Computed values

With DFT (r2SCAN), we obtain for Zr migration by the interstitial mechanism in 3C-SiC (space group F-43m) (path: the lowest for long-range travel, charge +2) (remark: a change of spin could lower the barrier; a rival form or path lies close; a doubtful electronic state; not checked against measurements) a lowest principal value of the saddle's elastic dipole less the ground state's orientation average (positive if it expands the crystal) of -3.4 eV, a middle principal value of the saddle's elastic dipole less the ground state's orientation average (positive if it expands the crystal) of 1.3 eV and a highest principal value of the saddle's elastic dipole less the ground state's orientation average (positive if it expands the crystal) of 14.4 eV. Calculations on the cleavage of the Si–Si bond in the Si cluster model Si(OH)₃-SiH₂SiH₃ by aqueous OH⁻ (3 additional explicit water molecules, 1 M etchant, associative mechanism) with ωB97M-V/C-PCM//B3LYP-D4 (remark: this method missed its lab check) yield a Gibbs energy barrier at 25 °C (largest rise from the reactants or any minimum reached first) of 45.9 kJ/mol and a log10 of the Eyring rate per bond in s⁻¹ (25 °C, 1 mol/L of etchant) of 4.8. With r²SCAN+rVV10, we obtain for niobium (110) surface, bare before adsorption, with 3.3 × 10¹⁴ Br atoms/cm² adsorbed (0.92 nm² surface cell) (remark: from a provisional projection) a mean ICOHP of the intact back bonds to Nb before the modification (surface Nb bonded to 1 Br of the added atoms) of -2.13 eV and a mean ICOHP of the intact back bonds to Nb after the modification (surface Nb bonded to 1 Br of the added atoms) of -2.04 eV. With r²SCAN ΔSCF on r²SCAN+rVV10 geometries, we obtain for a C atom (bonded to 3 H and C; one of 8 alike) of intact adsorbed Ti(OiPr)4 on uncovered, distorted (100) face of TaN in its cubic phase (at a coverage of 0.65/nm²) (remark: not checked against measurements; the thin slab distorts; the surface is metastable, as it has a lower form; the slab is probably too thin, so it may be 0.4 eV off; the hole is probably overscreened in this small cell) a core-level C 1s binding-energy shift (relative to C bonded to 3 H and C in gaseous Ti(OiPr)4, after adding the adsorbate-free surface's work function) of -1.06 eV and a final-state (screening) part of the C 1s shift (relative to C bonded to 3 H and C in gaseous Ti(OiPr)4, after adding the adsorbate-free surface's work function) of -1.87 eV. Calculations on an O atom (bonded to 3 Ga at 1.85 to 1.95 Å) (the higher in coupling of 2 such) in amorphous gallium zinc oxide with an atomic Ga:Zn ratio of 5:1 (quenched structure 8, no defects) with DFT (r2SCAN) (remark: such values missed their lab check; a learned potential made the glass) yield a quadrupole coupling C_Q of ¹⁷O of 5.43 MHz and a field-gradient asymmetry η of 0.25. With rev-vdW-DF2, we obtain for the reaction Zr(CH3)* → Zr* + CH3* on Al-terminated D023-ZrAl3(110) (remark: the saddle has no imaginary mode on a rigid slab) a Zr-C distance in the transition state (breaking bond) of 4.23 Å, a net Bader charge on the adsorbate in the transition state of -0.19 e and a zero-point correction to the forward barrier of 0.05 eV. Calculations on the complex formed by zirconium at the lanthanum position and an oxygen vacancy in hexagonal lanthana (space group P-3m1) (charge -2, spin 3/2, on the O site with 4 La at a mean 2.39 Å, about C3v symmetry, nucleus: O with 1 Zr at 2.06 Å and 3 La at 2.41 to 2.61 Å, 2.61 Å from the atom with the most spin, mean of 3 alike) with r²SCAN on HSE06 geometries (remark: in a test radical the isotropic part was over 25% off the all-electron value) yield an isotropic ¹⁷O hyperfine coupling a of -3.48 MHz and an axial ¹⁷O hyperfine coupling b (A∥ = a + 2b) of 1.27 MHz. With r²SCAN on r²SCAN+rVV10 geometries, we obtain for a Pt atom (in a molecule with no bond to the surface; bonded to 8 C) of intact adsorbed Pt(MeCp)Me3 on clean (110) surface of NiAl (at a coverage of 1.08/nm²) (remark: a charge-transfer final state, so the main line may lie higher) a Bader charge of Pt (with the core hole, counting its charge) of 0.45 e and an adsorbate's gain of Bader electrons with the core hole (which overstates the charge transfer) of 0.61. Calculations on an O atom (neighbours Zn at 1.93 Å (which has 4 O), Zn at 1.99 Å (4 O), Zn at 2.00 Å (4 O), Zn at 2.05 Å (4 O)) in amorphous In-Ga-Zn oxide (In:Ga:Zn = 1:1:4) (defect-free, quenched sample 6, 1 eV broadening, energy scale calibrated to ZnO's measured peak) with r²SCAN with half a core hole (remark: not checked against measurements; a learned potential made the glass) yield a peak cross-section of the O K-edge absorption (1st of 2 peaks) of 1.34 Mb and a peak cross-section of the O K-edge absorption (2nd of 2 peaks) of 0.54 Mb. With r²SCAN+rVV10, we obtain for a short-circuited WN(0001)/Al₀.₈₆Sc₀.₁₄N(0001)/WN(0001) capacitor with a wurtzite film and W-terminated electrodes (8 cation planes thick, ordered alloy with zigzag chains of the rarer cation, NiAs-type WN strained to fit the film, abrupt single-domain model, at the interface that the polarization points toward) (remark: not checked against measurements) an areal density of contacts from the film's Sc to the electrode's W of 11.5 per nm², a shortest length of contacts from the film's Sc to the electrode's W of 2.76 Å, a mean length of contacts from the film's Sc to the electrode's W of 3.64 Å, an areal density of contacts from the film's Al to the electrode's W of 24.6 per nm², a shortest length of contacts from the film's Al to the electrode's W of 2.82 Å and a mean length of contacts from the film's Al to the electrode's W of 3.04 Å. With HISS, we obtain for the complex formed by carbon at the nitrogen position and a nitrogen vacancy in beta-silicon nitride (3-fold Si-coordinated N site (mean distance 1.73 Å) and 3-fold Si-coordinated N site (mean distance 1.74 Å), total magnetic moment 0 μB for q = +2 and 1 μB for q = +1, metastable configuration for q = +1) (remark: one charge is never the lowest (negative U); from an extrapolated curve; such barriers missed their lab check, and real ones can be far lower) a classical capture barrier from the configuration-coordinate curves (electron capture at charge +2) of 0.94 eV. With r²SCAN on r²SCAN+rVV10 geometries, we obtain for a Ta atom (bonded to 5 Cl, and to O of the surface) of intact adsorbed TaCl5 on clean (100) surface of MgO (at a coverage of 0.71/nm²) (remark: a bond of the surface opens; less sure, as electrons probably drifted into a level that the hole pulls down) a Bader charge of Ta (with the core hole, counting its charge) of 2.30 e and an adsorbate's gain of Bader electrons with the core hole (which overstates the charge transfer) of 0.48.